a-InGaZnO4, In atom (bonded to 6 O; 3.70 Å from the defect) at an O vacancy (charge +2; the missing O was bonded to 3 In and 1 Zn; nearest metals In at 2.1 Å, Zn at 2.2 Å, In at 2.4 Å, In at 2.9 Å and Ga at 3.0 Å); LAK on r2SCAN geometries (remark: such values missed their lab check, which had only other elements; a learned potential made the glass); quadrupole coupling C_Q of ¹¹⁵In: 177 MHz
amorphous mixed oxide of indium, gallium and zinc in the atomic proportions 2:1:3, In atom (bonded to 6 O; 3.40 Å from the defect) at interstitial H (charge -1; as H on metal; nearest metals In at 1.7 Å, Ga at 2.6 Å, Zn at 2.7 Å, Ga at 2.8 Å and Zn at 3.1 Å); DFT-r2SCAN (remark: such values missed their lab check, which had only other elements; a learned potential made the glass; usually not the lowest form at this charge; includes a lasting rearrangement of the glass); quadrupole coupling C_Q of ¹¹⁵In: 192 MHz; field-gradient asymmetry η: 0.85
amorphous In-Ga-Zn oxide (In:Ga:Zn = 4:1:1), In atom (bonded to 6 O at 2.14 to 2.28 Å), defect-free, quenched sample 2; LAK on r2SCAN geometries (remark: such values missed their lab check, which had only other elements; a learned potential made the glass); quadrupole coupling C_Q of ¹¹⁵In: -156 MHz
amorphous mixed oxide of indium, gallium and zinc in the atomic proportions 2:3:1, In atom (bonded to 6 O; 3.11 Å from the defect) at an O vacancy holding two H (charge +2; as one H on metal and a hydroxyl; the missing O was bonded to 2 In, 1 Ga and 1 Zn; nearest metals Ga at 1.8 Å, In at 2.2 Å, Zn at 2.5 Å, In at 2.5 Å and In at 3.6 Å); DFT-r2SCAN (remark: such values missed their lab check, which had only other elements; a learned potential made the glass); quadrupole coupling C_Q of ¹¹⁵In: 208 MHz; field-gradient asymmetry η: 0.14
amorphous mixed oxide of indium, gallium and zinc in the atomic proportions 3:1:1, In atom (bonded to 5 O; 2.71 Å from the defect) at interstitial H (charge -1; as a hydroxyl; nearest metals In at 2.7 Å, In at 2.7 Å, In at 2.9 Å, In at 3.0 Å and Ga at 3.0 Å); DFT-r2SCAN (remark: such values missed their lab check, which had only other elements; a learned potential made the glass; metals trap two of the electrons, and in HSE06 such forms are almost never as stable as charge +1); quadrupole coupling C_Q of ¹¹⁵In: 271 MHz; field-gradient asymmetry η: 0.68
amorphous In-Ga-O with In:Ga = 3:1, In atom (bonded to 6 O; 3.90 Å from the defect) at interstitial H (charge -1; as H on metal; nearest metals Ga at 1.5 Å, Ga at 3.0 Å, In at 3.0 Å, Ga at 3.1 Å and Ga at 3.2 Å); DFT-r2SCAN (remark: such values missed their lab check, which had only other elements; a learned potential made the glass; usually not the lowest form at this charge); quadrupole coupling C_Q of ¹¹⁵In: 124 MHz; field-gradient asymmetry η: 0.83
amorphous In-Zn-O with In:Zn = 1:1, In atom (bonded to 5 O; 3.41 Å from the defect) at an O vacancy holding two H (charge 0; as two H on metals; the missing O was bonded to 4 In; nearest metals In at 2.1 Å, In at 2.2 Å, In at 2.2 Å, In at 2.3 Å and Zn at 3.5 Å); HSE06 on r2SCAN geometries (remark: such values missed their lab check, which had only other elements; a learned potential made the glass); quadrupole coupling C_Q of ¹¹⁵In: -201 MHz
amorphous mixed oxide of indium, gallium and zinc in the atomic proportions 10:1:1, In atom (bonded to 5 O at 2.08 to 2.27 Å), defect-free, quenched sample 2; LAK on r2SCAN geometries (remark: such values missed their lab check, which had only other elements; a learned potential made the glass); quadrupole coupling C_Q of ¹¹⁵In: 111 MHz
amorphous In-Ga-Zn oxide (In:Ga:Zn = 2:1:2), In atom (bonded to 6 O; 3.98 Å from the defect) at an O vacancy (charge 0; the missing O was bonded to 1 In, 1 Ga and 2 Zn; nearest metals Zn at 1.5 Å, Ga at 1.7 Å, In at 1.9 Å, Zn at 2.6 Å and Zn at 3.6 Å); LAK on r2SCAN geometries (remark: such values missed their lab check, which had only other elements; a learned potential made the glass); quadrupole coupling C_Q of ¹¹⁵In: 267 MHz
amorphous In-Ga-Zn oxide (In:Ga:Zn = 4:2:3), In atom (neighbours O at 2.16, 2.17, 2.20, 2.25 and 2.26 Å; H at 1.86 Å; nearest metal In at 3.16 Å; 1.86 Å from the defect) at interstitial H (charge -1; as H on metal; nearest metals In at 1.9 Å, In at 2.1 Å, In at 3.0 Å, Zn at 3.3 Å and Ga at 3.6 Å); LAK on r2SCAN geometries (remark: such values missed their lab check, which had only other elements; a learned potential made the glass; usually not the lowest form at this charge; the sign means little, as η is near 1); quadrupole coupling C_Q of ¹¹⁵In: 87 MHz; field-gradient asymmetry η: 0.97
amorphous In-Zn-O with In:Zn = 1:3, In atom (bonded to 6 O; 3.08 Å from the defect) at interstitial H (charge -1; as H on metal; nearest metals In at 2.0 Å, In at 2.1 Å, Zn at 2.4 Å, Zn at 2.6 Å and Zn at 2.7 Å); HSE06 on r2SCAN geometries (remark: such values missed their lab check, which had only other elements; a learned potential made the glass; usually not the lowest form at this charge); quadrupole coupling C_Q of ¹¹⁵In: -71 MHz
amorphous mixed oxide of indium, gallium and zinc in the atomic proportions 2:1:1, In atom (bonded to 6 O at 2.06 to 2.53 Å), defect-free, quenched sample 6; DFT-r2SCAN (remark: such values missed their lab check, which had only other elements; a learned potential made the glass); quadrupole coupling C_Q of ¹¹⁵In: -274 MHz; field-gradient asymmetry η: 0.51
amorphous In-Ga-O with In:Ga = 2:1, In atom (neighbours O at 2.15, 2.21, 2.24, 2.34, 2.35 and 2.57 Å; H at 1.81 Å; nearest metal In at 2.89 Å; 1.81 Å from the defect) at interstitial H (charge -1; as H on metal; nearest metals In at 1.8 Å, In at 2.2 Å, In at 2.5 Å, In at 3.0 Å and In at 3.2 Å); DFT-r2SCAN (remark: such values missed their lab check, which had only other elements; a learned potential made the glass; usually not the lowest form at this charge; includes a lasting rearrangement of the glass); quadrupole coupling C_Q of ¹¹⁵In: -254 MHz; field-gradient asymmetry η: 0.75
amorphous In-Ga-Zn oxide (In:Ga:Zn = 3:1:2), In atom (bonded to 6 O at 2.15 to 2.28 Å), defect-free, quenched sample 4; DFT-r2SCAN (remark: such values missed their lab check, which had only other elements; a learned potential made the glass); quadrupole coupling C_Q of ¹¹⁵In: 164 MHz; field-gradient asymmetry η: 0.36
amorphous mixed oxide of indium, gallium and zinc in the atomic proportions 1:2:1, In atom (with a share of the trapped electrons; neighbours O at 2.07, 2.15, 2.41 and 2.58 Å; nearest metal Ga at 2.64 Å; 1.35 Å from the defect) at an O vacancy (charge 0; the missing O was bonded to 3 In and 1 Ga; nearest metals In at 1.3 Å, Ga at 2.0 Å, In at 2.4 Å, In at 2.5 Å and Zn at 3.1 Å); DFT-r2SCAN (remark: such values missed their lab check, which had only other elements; a learned potential made the glass); quadrupole coupling C_Q of ¹¹⁵In: -356 MHz; field-gradient asymmetry η: 0.78
amorphous In-Ga-Zn oxide (In:Ga:Zn = 1:3:2), In atom (bonded to 6 O at 2.08 to 2.28 Å), defect-free, quenched sample 4; r2SCAN with semicore states (remark: such values missed their lab check, which had only other elements; a learned potential made the glass); quadrupole coupling C_Q of ¹¹⁵In: -241 MHz